DFT results

Calculations on O2PbV (space group R-3m, no. 166) (uniaxial [1-100] strain of +2%) with r2SCAN meta-GGA yield a net spin moment of 0.46 Bohr magnetons per atom.
Calculations on BiInO2Y6 (space group Fm-3m, no. 225) with HSE06 hybrid DFT yield a min. optical phonon freq. at Γ (imag. as negative) of 67.50 cm⁻¹.
With r2SCAN meta-GGA, we obtain for ordered Mg2Si0.5Sn0.5 (space group P4/mmm, no. 123) a volume of 23.4 Å^3/atom.
With HSE06 hybrid DFT, we obtain for La2Mg2Pd (space group I4/mmm, no. 139) (+3% isotropic strain within the (001) plane) a volume of 28.2 Å^3/atom.
Calculations on AlAs3Ga3P (space group R3m, no. 160) (-2.4% isotropic strain within the (11-20) plane) with HSE06 hybrid DFT yield a min. optical phonon freq. at Γ (imag. as negative) of 52.18 cm⁻¹.
Calculations on CuNiSi2Ti (space group I-4m2, no. 119) with DFT (PBEsol) yield a volume of 12.9 Å^3/atom.
Calculations on PdSn (space group P63/mmc, no. 194) with WC yield an average DOS within approximately ±0.2 eV of the Fermi level of 0.492 states/eV per atom and an average band velocity magnitude at EF of 7.717 10⁵ m/s.
With HSE06+D3, we obtain for gamma-indium monoselenide (space group R3m, no. 160) (shear strain of +2.25% between the [1-100] and [11-20] directions) a min. optical phonon freq. at Γ (imag. as negative) of 39.65 cm⁻¹.
Calculations on YNbN2 (space group P63/mmc) (+1.5% biaxial strain in the (0001) plane) with PET-OMAD-S (machine-learned potential) yield a ΔE vs. the undeformed cell of 8.120 meV/atom and a direction-averaged in-plane stress σip (positive for tension) of 7.097 GPa.
With DFT (PBEsol), we obtain for KAgPtF6 (space group P312) a volume of 17.8 Å^3/atom.
Calculations on Mo2P4TaW (space group Fmm2, no. 42) with MS0 yield a volume of 14.6 Å^3/atom.
With r2SCAN meta-GGA, we obtain for AgAsF4 (space group P4/mmm, no. 123) (remark: doubtful) a mh* (harmonic average over directions) of 6.540 m0.
With rVV10, we obtain for Co4S3OCl4 (space group P3m1) (on the lattice of Ir4S3OCl4) a max. atomic spin moment ms of 0.172 μB.
Calculations on Ag2PdZr (space group I4/mmm, no. 139) with DFT-LDA yield a formation energy from the elements of -0.31 eV per atom.
With r2SCAN meta-GGA, we obtain for Br6CaCs2Sr (space group Fm-3m, no. 225) (remark: doubtful) a mh* (harmonic average over directions) of 1.548 m0.
Calculations on In3LaTi2 (space group P4/mmm, no. 123) (same cell size and shape as LaSc2In3) with rMS-RPBEl yield an average DOS within approximately ±0.2 eV of the Fermi level of 1.015 states/eV per atom, a spin polarisation in the vicinity of the Fermi level of 21.28 % and a max. atomic spin moment ms of 1.009 μB.
With HSEsol+SOC, we obtain for Al2BRh6 (space group Fm-3m, no. 225) a calculated band-gap energy of 0.00 eV.
Calculations on gallium oxide (Ga2O3) (space group R3m, no. 160) (-1% isotropic strain within the (0001) plane) with optB88-vdW yield a ΔE vs. the undeformed cell of 2.937 meV/atom and a direction-averaged in-plane stress σip (positive for tension) of -4.369 GPa.
Calculations on CdMg2O6Zn3 (space group P3m1, no. 156) (-1.6% isotropic strain within the (10-10) plane) with DFT (PBEsol) (remark: without LO-TO splitting) yield a top zone-centre optical mode of 618 cm⁻¹.
With DFT-LDA, we obtain for Ca2OPo (space group P4/nmm, no. 129) a volume of 22.3 Å^3/atom.
With SevenNet-0 (machine-learned potential), we obtain for LaNb2Ru3 (space group P4/mmm, no. 123) a bulk elastic modulus of 167 GPa.
Calculations on GaNbO6Sr2 (space group I4/m, no. 87) with HSE06 hybrid DFT yield a volume of 12.2 Å^3/atom.
Calculations on NbNi3 (space group Pmmn) (+2% uniaxial strain along [010]) with PET-OMAD-S (machine-learned potential) yield a min. optical phonon freq. at Γ (imag. as negative) of 145.3 cm⁻¹.
With SevenNet-0 (machine-learned potential), we obtain for Y2Ni2Te (space group P-6m2) (+2% biaxial strain in the (0001) plane) a min. optical phonon freq. at Γ (imag. as negative) of 83.64 cm⁻¹.
Calculations on AsGa3Sb2 (space group P3m1, no. 156) with DFT-LDA yield a volume of 25.9 Å^3/atom.
With r2SCAN meta-GGA, we obtain for Ga2Al2N3As (space group P3m1) (+3% biaxial strain in the (0001) plane, other dimensions held) a calculated band-gap energy of 0.00 eV.
With mBEEF, we obtain for 2H-silver (shear strain of +6.75% between the [0001] and [11-20] directions) an average DOS within approximately ±0.2 eV of the Fermi level of 0.271 states/eV per atom, an average band velocity magnitude at EF of 13.88 10⁵ m/s, a ΔE vs. the undeformed cell of 5.285 meV/atom and a shearing stress of 1.442 GPa.
Calculations on Zn3Al2S5Se (space group R3) (-0.5% biaxial strain in the (0001) plane) with WC yield a calculated band-gap energy of 2.23 eV.
With r2SCAN meta-GGA, we obtain for Cs2Li2Te4Ti (space group C222, no. 21) (remark: without LO-TO splitting) a top zone-centre optical mode of 355 cm⁻¹.
With optPBE-vdW, we obtain for CuGaMo2 (space group Pmmm, no. 47) (same cell size and shape as V2CuGa) an average DOS within approximately ±0.2 eV of the Fermi level of 0.530 states/eV per atom and an average band velocity magnitude at EF of 5.535 10⁵ m/s.
Calculations on Mg2PtSn (space group P63/mmc, no. 194) with HSE06 hybrid DFT (remark: without LO-TO splitting) yield a top zone-centre optical mode of 305 cm⁻¹.
Calculations on AgCsMgTe2 (space group I-4m2, no. 119) (uniaxial [100] strain of -1.5%) with PBEsol+D3(BJ)-ATM (remark: without LO-TO splitting) yield a top zone-centre optical mode of 264 cm⁻¹.